DFT results

pristine m-WO3(001), ordered monolayer of the carboxylic acid C8H8O2 (R-COOH → RCOO* + H*, R = benzyl, H* on a surface anion), packing density 3.69 molecules/nm², 2 per supercell by r2SCAN+rVV10 on rev-vdW-DF2 geometries (remark: this kind of calculation missed its lab check; such changes were mostly too negative; protons moved, so the layer isn't quite the equation's product) -> coating-induced vacuum level shift without band bending -2.12 eV
unsupported 6-cation-layer (001) slab cleaved from ferroelectric o-ZrO2 (Pca21), polar axis c, 1×2 cell, 2 OH⁻ on the positive face and 2 H⁺ on the negative face, co-doped with 1 Al for Zr and 1 F for O per 53 Å² cell, dopants in the outermost cation layer at the positive face by r2SCAN+rVV10 (remark: not checked against measurements) -> minimum separation d_min between aluminum and fluorine atoms 1.85 Å, mean bond-vector change far from the dopant atoms 0.01 Å
the reaction Ir(C2H4)2(Cp)* → Ir(C2H4)2* + (Cp)* on Ir(111) precovered with 1.9 (Cp) per nm², 1.61 nm² cell by rev-vdW-DF2 (remark: this method missed its lab check on clean surfaces' barriers; the layer has a lower arrangement that the search missed; the path may rise further; any barrier to entering the layer is left out; only an estimate, as no saddle converged) -> Ea,app (from the gas-phase reactant) 0.02 eV
[Mg(C2HO4)(H2O)4]⁺(aq), octahedral, singlet, ligand bound by 2 carboxyl O, protonated at carboxyl O; ligand, in any protonation state: oxalate by B3LYP-D4/C-PCM with no outer waters -> O–H bond length for the most positively charged H 0.982 Å, zero-point vibrational energy 354.5 kJ/mol, co-ordination number of the magnesium centre 6
diamond-cubic Ge (space group Fd-3m), As on Ge's site next to a vacancy of Ge, at the measured lattice, charge 0, spin 1/2, about Cs symmetry, nucleus: Ge with 4 Ge at 2.44 to 2.47 Å, 4.19 Å from the atom with the most spin, mean of 2 alike by HSE06 (remark: probably depends on the cell's size; sensitive to the k-mesh; rough, as it's sensitive to the k-mesh; the isotropic part lacks core polarization) -> isotropic ⁷³Ge hyperfine constant -6.64 MHz, ⁷³Ge axial hyperfine parameter b (defined by A∥ = a + 2b) -2.46 MHz
SiO2 on polar GaN surfaces, N atom (bonded to 1 Ge at 1.79 Å and 3 Ga at 1.97 to 2.01 Å; bonded to the added Ge; 1.6 Å into the GaN from the interface at the Ga face (0001) of GaN) at a Ga dangling bond (backed by three N) with Ge in place of the Ga (charge +2; 1.2 Å into the GaN from the interface at the Ga face (0001) of GaN) in a stack by PBEsol ΔSCF on HSE06 geometries (remark: atoms' shifts narrowly missed their lab check; one small model of the interface) -> N 1s binding energy shift referenced to the average in the interior of defect-free GaN 1.42 eV, initial-state part of ΔEB(N 1s) w.r.t. the mean EB of interior sites in GaN with the defect absent 1.40 eV, core-hole screening term in the nitrogen 1s photoemission shift from the mean line inside the GaN before the defect is introduced 0.02 eV
wurtzite GaN with Be on 4.17% of the cation sites and Hf on 4.17% of the cation sites, stress-free, one quasi-random Ga44Be2Hf2N48 cell, uniform polarization reversal through the layered hexagonal structure by r2SCAN (remark: not checked against measurements) -> energy barrier for polarization reversal 436.2 meV per formula unit, energy offset of the reversed-polarization state from the starting state, without dopant migration -1.1 meV per formula unit, c-axis spontaneous polarization, half the polarization change on switching 132.5 μC/cm²
reaction [Ca(H3SiO4)(H2O)6]⁺(aq) ⇌ [Ca(H2SiO4)(H2O)6](aq) + H⁺(aq), ligand, in any protonation state: silicate by ωB97M-V/C-PCM//B3LYP-D4 with no outer waters and a literature proton hydration energy (remark: the same calculation in ωB97M-V/SMD missed its lab check) -> pK_a at 25 °C 14.6
S adsorbed on clean Mo(211), coverage 12.4 nm⁻², A = 0.97 nm² per surface cell by RPBE//r2SCAN+rVV10 (remark: a rebuilt layer, which a real surface needn't reach; r2SCAN+rVV10 missed its lab check on level shifts; r2SCAN+rVV10's magnetism here may be an artefact) -> vacuum level relative to the Fermi level 4.95 eV, work function shift with respect to the unmodified surface 1.02 eV
gaseous WCl5(NiPr2)⁻, doublet, anion of: pentachloro(diisopropylamido)tungsten by ωB97X-D3(BJ) -> highest Cl Hirshfeld spin population 0.06, Hirshfeld spin population on the N(iPr)2 ligand -0.01
antipolar o-phase (Pbca) of ZrO2 in which N replaces 3.12% of the host anions and charge-balancing vacancies take up 1.56% of the O sublattice, epitaxially matched to polar-phase (001) at +2% in-plane biaxial strain, oriented to minimize its own energy, Zr32O61N2 cell by r2SCAN+rVV10 -> effective coordination of Zr atoms 6.7, mean interatomic distance from Zr to its bonded neighbors 2.161 Å, effective coordination of O atoms 3.4, mean interatomic distance from O to its bonded neighbors 2.160 Å, effective coordination of N atoms 3.8, mean interatomic distance from N to its bonded neighbors 2.143 Å
the aqueous equilibrium [Hf(C4H4O6)(H2O)6]²⁺ ⇌ [Hf(C4H3O6)(H2O)5]⁺ + H2O + H⁺, ligand, in any protonation state: L-tartrate by PBE0-D3(BJ)/SMD//B3LYP-D4 with no outer waters and a literature proton hydration energy (remark: the same calculation in ωB97M-V/SMD missed its lab check; the method's mean absolute error on like measurements is 4.1 log units) -> pK_a at 25 °C -2.9
AlN, Ga_Al–Be_Al center, charge -1, atom: Ga with 4 N at 1.93 to 1.97 Å, part of the defect by r2SCAN -> net Bader charge on Ga in the ground state 1.59 e
amorphous indium gallium oxide with an atomic In:Ga ratio of 1:5, free of defects by r2SCAN (remark: such values missed their lab check; a learned potential made the glass) -> site- and sample-averaged magnitude of the quadrupolar coupling C_Q for ¹⁷O (8 quenched samples) 4.92 MHz, mean ¹⁷O QCC magnitude (C_Q, lowest of 8 quenched configurations) 4.78 MHz, average magnitude of the ¹⁷O quadrupole coupling constant C_Q, highest of 8 melt-quenched structures 5.23 MHz, 1σ sample-to-sample spread in the mean absolute ¹⁷O quadrupolar coupling constant C_Q across 8 quenched samples 0.18 MHz, gallium-71 mean absolute C_Q (average of 8 quenched samples) 16.9 MHz, mean size of the quadrupole coupling C_Q of ⁷¹Ga, lowest of 8 quenched samples 15.8 MHz
Ni3Sn4 (space group #12) by r2SCAN+SOC + Boltzmann transport (remark: the same calculation in r2SCAN missed its lab check) -> electron–phonon-limited resistivity ρxx(673 K) along a 50.1 uOhm cm, yy component of the phonon-limited resistivity tensor at T = 673 K, b direction 22.3 uOhm cm, intrinsic (phonon) electrical resistivity ρzz at 673 K 41.1 uOhm cm, off-diagonal xz component of the phonon-limited resistivity tensor at 673 K 14.7 uOhm cm, average electrical resistivity over crystal directions at 673 K, phonon scattering only 31.8 uOhm cm
beta-Si3N4 (space group #176), Ti_Si–Al_Si center, charge 0, spin 1/2, about C1 symmetry, nucleus: Al with 4 N at 1.81 to 1.90 Å, part of the defect, 1.9 Å from the atom with the most spin by HSE06 (remark: the isotropic part lacks core polarization) -> isotropic ²⁷Al HFCC -19.4 MHz, axial part b of the aluminum-27 hyperfine interaction (A∥ = A_iso + 2b) 0.45 MHz